First-principles data

orthorhombic GaAl2As3 (Imm2, No. 44), neutral lithium in an interstitial position (Li_i), supercell size: 30 atoms, reference: pure elements / LAK (remark: doubtful: it includes the strain energy of another functional's geometry) / formation enthalpy: 1.08 eV
tetragonal SnSi5Ge6 (P-4m2, No. 115), aluminum substitutional on silicon (Al_Si) (site 3 of 3), 10% Al substitution / PBE / cell length a: 4.020 Å / unit-cell parameter c: 17.30 Å / average distance from the impurity site to the 4 nearest atoms: 2.479 Å / lattice volume change on a per-atom basis: 0.918 %
trigonal MoSTe (P3m1, No. 156), iodine substitutional on tellurium (I_Te) (site 4 of 4), 25% I substitution / PBE+D3(BJ) / cell length a: 3.313 Å / unit-cell parameter c: 26.12 Å / average distance from the impurity site to the 3 nearest atoms: 2.812 Å / lattice volume change on a per-atom basis: 1.144 %
ordered Sn0.25Ge0.75O, nanosheet / r2SCAN / effective mass of electrons: 0.72 m_e
monoclinic Cs2TlInI4 (P2/m, No. 10) / PBE / mixing energy relative to CsTlI2 and CsInI2 in the P-3m1 structure: 0.071 meV atom⁻¹
CoCu3 (R-3m) / MEAM (force field) / bulk modulus B: 165 GPa
triclinic SnTiSiO6 (P1, No. 1) / LAK / effective mass of electrons: 0.98 m_e
InGaSbBi (R3m) / PBEsol / second-order elastic constant C33: 77.98 GPa / second-order elastic constant C44: 17.93 GPa
orthorhombic magnesium silicon phosphide (MgSiP2) (Pna2_1, No. 33), (010) facet, t_film = 8.1 Å / LDA (remark: doubtful: it includes the strain energy of another functional's geometry) / E_surf: 0.87 J m-2
rhombohedral calcium cyanamide (CaCN2) (R-3m, No. 166), (11-20) facet, t_film = 7.4 Å / PBE / E_vac − E_CBM: 1.68 eV
(111)-oriented L12 Cu3Pt surface, t_film = 8.6 Å / PBE / E_surf: 1.38 J m-2
(10-10)-oriented trigonal ordered CuIn0.5Al0.5O2 surface (P-3m1, No. 164), t_film = 8.1 Å / PBE / ionization energy: 4.89 eV